{"compound": "Ti₂Ta", "system": "slab model of the (101̄1) surface, thickness of about 9 Å, with substitution of the outermost Ti by Zr", "method": "SOGGA", "calculated VBM–CBM gap [eV]": 0.00}
{"compound": "CaMgGe", "space_group": "Pnma, #62", "method": "HSEsol+SOC", "calculated VBM–CBM gap [eV]": 0.23}